First-principles data

monoclinic HfO2, iron interstitial (Fe_i), defect charge +2, spin moment 2 μ_B, concentration 1·10²⁰ cm⁻³, neglecting scattering by free electrons and holes | r²SCAN + T-matrix and Boltzmann transport (remark: this method missed its lab check on dopants that give free carriers; the defect's scattering is probably a little low; leaves out scattering by the defect's spin or reorientation; the host's anharmonic force constants fit less well than usual) | mode-averaged phonon-defect scattering rate at ν = 1.5 THz: 3.7 ns⁻¹ | mode-averaged phonon-defect scattering rate at ν = 2 THz: 9.7 ns⁻¹ | mode-averaged phonon-defect scattering rate at ν = 3 THz: 57 ns⁻¹ | mode-averaged phonon-defect scattering rate at ν = 4 THz: 81 ns⁻¹ | mode-averaged phonon-defect scattering rate at ν = 6 THz: 110 ns⁻¹ | mode-averaged phonon-defect scattering rate at ν = 8 THz: 92 ns⁻¹
ZnInGaO4 [R3m, No. 160], silicon dopant on an oxygen site (SiO), ordered cell, (1 Zn, 3 In) environment of the O site, charge +4, Si off-site relaxation like a vacancy–interstitial pair, without free-carrier scattering, defect density 1e20 cm⁻³ | PBEsol (partly with r²SCAN force constants) + T-matrix and Boltzmann transport (remark: the same calculation in r2SCAN missed its lab check on dopants that give free carriers; the defect's scattering is probably a little low; the real, disordered material conducts heat much less well; rough, as an atom is too loosely held to be harmonic) | mode-averaged phonon-defect scattering rate at ν = 0.5 THz: 0.67 ns⁻¹ | mode-averaged phonon-defect scattering rate at ν = 1 THz: 110 ns⁻¹ | mode-averaged phonon-defect scattering rate at ν = 1.5 THz: 120 ns⁻¹ | mode-averaged phonon-defect scattering rate at ν = 2 THz: 260 ns⁻¹ | mode-averaged phonon-defect scattering rate at ν = 3 THz: 140 ns⁻¹ | mode-averaged phonon-defect scattering rate at ν = 4 THz: 160 ns⁻¹
monoclinic Ga2O3, bromine dopant on an oxygen site (BrO), O site, CN = 3, incl. 2 Ga_oct, q = +1, N_def = 1×10^20 cm^-3, free-carrier scattering omitted | HSE06 (partly with r²SCAN force constants) + T-matrix and Boltzmann transport (remark: the same calculation in r2SCAN missed its lab check on dopants that give free carriers; the defect's scattering is probably a little low; the longest shear waves are probably too slow) | mode-averaged phonon-defect scattering rate at ν = 1 THz: 0.50 ns⁻¹
diamond cubic Si [Fd-3m], Sr on Si's site, charge +1, 1 unpaired electron, Sr relaxed off the site, no free-carrier scattering, 1e20 defects/cm³ | r²SCAN + T-matrix and Boltzmann transport (remark: this method missed its lab check on dopants that give free carriers; leaves out scattering by the defect's spin or reorientation; rough, as its spin state depends on the k-points; rough, as an atom is too loosely held to be harmonic) | mode-averaged phonon-defect scattering rate at ν = 1 THz: 4.0 ns⁻¹ | mode-averaged phonon-defect scattering rate at ν = 1.5 THz: 18 ns⁻¹ | mode-averaged phonon-defect scattering rate at ν = 2 THz: 110 ns⁻¹ | mode-averaged phonon-defect scattering rate at ν = 3 THz: 86 ns⁻¹ | mode-averaged phonon-defect scattering rate at ν = 4 THz: 200 ns⁻¹ | mode-averaged phonon-defect scattering rate at ν = 6 THz: 190 ns⁻¹
bixbyite In2O3, sodium dopant on an indium site (NaIn), In site with C2 symmetry, charge state -2, free-carrier scattering neglected, defect concentration 1 × 10²⁰ cm⁻³ | HSE06 (partly with r²SCAN force constants) + T-matrix and Boltzmann transport (remark: the same calculation in r2SCAN missed its lab check on dopants that give free carriers; the defect's scattering is probably a little low; the change in the bonds probably reaches beyond the atoms calculated) | mode-averaged phonon-defect scattering rate at ν = 0.5 THz: 0.026 ns⁻¹ | mode-averaged phonon-defect scattering rate at ν = 1 THz: 0.36 ns⁻¹ | mode-averaged phonon-defect scattering rate at ν = 1.5 THz: 1.7 ns⁻¹ | mode-averaged phonon-defect scattering rate at ν = 2 THz: 5.0 ns⁻¹ | mode-averaged phonon-defect scattering rate at ν = 3 THz: 24 ns⁻¹ | mode-averaged phonon-defect scattering rate at ν = 4 THz: 60 ns⁻¹